r²SCAN on r²SCAN+rVV10 geometries run on hydroxylated anatase TiO2(001), with 4.7 terminal OH per nm², C atom (in C9H21O6Ti; bonded to 3 H and C; one of 6 alike) of the adsorbed product of the step O-Ti(OiPr)3* + O3 → O-Ti(OiPr)2(OCMe2-OOOH)* (earlier: Ti(OiPr)4 binds at O-H and loses OiPr as iPrOH), coverage 0.78 per nm² (remark: the real surface's full reconstruction is left out; the product may have lower forms) finished: ground-state Bader charge of C = 0.03 e, Bader charge of C with the core hole (hole charge included) = -1.09 e, gain in QTAIM electron population of the adsorbate due to the core hole (exaggerates the charge transfer) = 0.14, spread of the C 1s initial-state shifts across like atoms (highest minus lowest) = 0.56 eV
r²SCAN on r²SCAN+rVV10 geometries run on amorphous SiO2 with 4.1 Si-CH3 per nm², C atom (in a molecule with no bond to the surface; bonded to 4 C) of intact adsorbed dicobalt hexacarbonyl tert-butylacetylene, coverage 0.69 per nm² (remark: one small patch, and a learned potential made the glass) finished: ground-state Bader charge of C = 0.14 e, Bader charge of C with the core hole (hole charge included) = -0.97 e, gain in QTAIM electron population of the adsorbate due to the core hole (exaggerates the charge transfer) = 0.03
r²SCAN on r²SCAN+rVV10 geometries run on O-covered Mo(110) (0.50 ML, threefold sites, 2×1), C atom (bonded to 3 H and C; 2.9 Å above the adsorbate-free surface's top heavy atom) of intact adsorbed AlEt3, coverage 0.89 per nm² (remark: at best metastable, as a reacted form is lower) finished: ground-state Bader charge of C = -0.01 e, Bader charge of C with the core hole (hole charge included) = -1.09 e, gain in QTAIM electron population of the adsorbate due to the core hole (exaggerates the charge transfer) = 0.33
r²SCAN on r²SCAN+rVV10 geometries run on uncovered (110) face of tungsten, C atom (bonded to H, O and 2 C) of intact adsorbed iPrOH, coverage 0.88 per nm² finished: ground-state Bader charge of C = 0.43 e, Bader charge of C with the core hole (hole charge included) = -0.64 e, gain in QTAIM electron population of the adsorbate due to the core hole (exaggerates the charge transfer) = 0.43
r²SCAN on r²SCAN+rVV10 geometries run on gaseous isopropoxodimethylaluminium dimer ([AlMe2(OiPr)]2), C atom (bonded to 3 H and Al; one of 4 alike), isolated molecule finished: ground-state Bader charge of C = -0.65 e, Bader charge of C with the core hole (hole charge included) = -1.34 e
r²SCAN on r²SCAN+rVV10 geometries run on amorphous Al₂O₃ surface at a coverage of 7.2 OH per nm², C atom (in a molecule with no bond to the surface; bonded to H and 2 C; one of 5 alike) of intact adsorbed PhSH, coverage 0.90 per nm² (remark: one small patch, and a learned potential made the glass; the surface is metastable, as it has a lower form) finished: ground-state Bader charge of C = -0.04 e, Bader charge of C with the core hole (hole charge included) = -1.23 e, gain in QTAIM electron population of the adsorbate due to the core hole (exaggerates the charge transfer) = 0.08, spread of the C 1s initial-state shifts across like atoms (highest minus lowest) = 0.25 eV
r²SCAN on r²SCAN+rVV10 geometries run on uncovered (111) face of iridium, C atom (bonded to 3 H and C; C-C 1.51 Å) of intact adsorbed acetylacetone (enol), coverage 0.98 per nm² finished: ground-state Bader charge of C = 0.00 e, Bader charge of C with the core hole (hole charge included) = -1.11 e, gain in QTAIM electron population of the adsorbate due to the core hole (exaggerates the charge transfer) = 0.60
r²SCAN on r²SCAN+rVV10 geometries run on Ru(0001) with a quarter monolayer of atomic oxygen adsorbed at hcp hollows in a (2×2) arrangement, C atom (bonded to 3 H and C; one of 2 alike) of intact adsorbed iPrOH, coverage 0.99 per nm² (remark: the hole is probably overscreened in this small cell) finished: Bader charge of C with the core hole (hole charge included) = -1.10 e, gain in QTAIM electron population of the adsorbate due to the core hole (exaggerates the charge transfer) = 0.24
r²SCAN on r²SCAN+rVV10 geometries run on clean NiSi(010) surface (indexed in Pnma with b as the shortest axis), C atom (in CO; bonded to O, and to Ni of the surface) of reacted Ni(CO)4 (split into C3NiO3 (on Ni and Si) and CO (on Ni)), coverage 0.89 per nm² (remark: the thin slab distorts; the surface is metastable, as it has a lower form; other products may be lower) finished: ground-state Bader charge of C = 0.97 e, Bader charge of C with the core hole (hole charge included) = 0.32 e, gain in QTAIM electron population of the adsorbate due to the core hole (exaggerates the charge transfer) = 1.08
r²SCAN on r²SCAN+rVV10 geometries run on bare (100) face of MgO, C atom (bonded to 3 H and N; one of 8 alike) of intact adsorbed Hf(NMe2)4, coverage 0.71 per nm² finished: ground-state Bader charge of C = 0.35 e, Bader charge of C with the core hole (hole charge included) = -0.78 e, gain in QTAIM electron population of the adsorbate due to the core hole (exaggerates the charge transfer) = 0.11, spread of the C 1s initial-state shifts across like atoms (highest minus lowest) = 0.52 eV
r²SCAN on r²SCAN+rVV10 geometries run on bare (100)-oriented germanium surface with asymmetric dimers in a primitive (2×2) pattern, C atom (in CO; bonded to O, and to Ge of the surface) of reacted Mo(CO)6 (split into C5MoO5 (on Ge) and CO (on Ge)), coverage 0.78 per nm² (remark: other products may be lower; less sure, as electrons probably drifted into a level that the hole pulls down) finished: Bader charge of C with the core hole (hole charge included) = 0.25 e, gain in QTAIM electron population of the adsorbate due to the core hole (exaggerates the charge transfer) = 0.83
r²SCAN on r²SCAN+rVV10 geometries run on Si0.5Ge0.5(100)-(2×1), with one H on each dimer atom, C atom (in C3H7O2; bonded to H, 2 O and C) of reacted EtCOOH (turned into C3H7O2 (with H from the slab, on Si)), coverage 0.82 per nm² (remark: one random arrangement of the alloy; other products may be lower) finished: ground-state Bader charge of C = 1.08 e, Bader charge of C with the core hole (hole charge included) = -0.05 e, gain in QTAIM electron population of the adsorbate due to the core hole (exaggerates the charge transfer) = 0.17
r²SCAN on r²SCAN+rVV10 geometries run on clean CoSi₂(111) with the surface stacking sequence Si/Co/Si, C atom (bonded to 2 H and 2 C) of intact adsorbed EtCOOH, coverage 0.91 per nm² (remark: at best metastable, as a reacted form is lower) finished: ground-state Bader charge of C = 0.11 e
r²SCAN on r²SCAN+rVV10 geometries run on amorphous InGaZnO₄ surface at a coverage of 6.9 OH per nm², C atom (bonded to 3 H and O) of intact adsorbed MeOH, coverage 0.86 per nm² (remark: one small patch, and a learned potential made the glass; the surface is metastable, as it has a lower form; at best metastable, as a reacted form is lower) finished: ground-state Bader charge of C = 0.41 e, Bader charge of C with the core hole (hole charge included) = -0.60 e, gain in QTAIM electron population of the adsorbate due to the core hole (exaggerates the charge transfer) = 0.14
r²SCAN on r²SCAN+rVV10 geometries run on uncovered (0001) face of cobalt, C atom (in C2H6N; bonded to 3 H and N; one of 2 alike) of the adsorbed product of the step SiMe3* → SiMe2* + Me* (earlier: SiMe3(NMe2) dissociates at its bond to NMe2), coverage 1.19 per nm² (remark: the product may have lower forms) finished: ground-state Bader charge of C = 0.38 e, Bader charge of C with the core hole (hole charge included) = -0.77 e, gain in QTAIM electron population of the adsorbate due to the core hole (exaggerates the charge transfer) = 0.60
r²SCAN on r²SCAN+rVV10 geometries run on bare (100) face of TiN, C atom (in C8H10O2Ru; bonded to 2 H, C and Ru; one of 2 alike) of the adsorbed product of the step Ru(dmbd)(CO)3 → Ru(dmbd)(CO)2* + CO* (dmbd = 2,3-dimethylbutadiene), coverage 0.86 per nm² (remark: the product may have lower forms; the hole is probably overscreened in this small cell; a charge-transfer final state, so the main line may lie higher) finished: Bader charge of C with the core hole (hole charge included) = -1.23 e, gain in QTAIM electron population of the adsorbate due to the core hole (exaggerates the charge transfer) = 0.68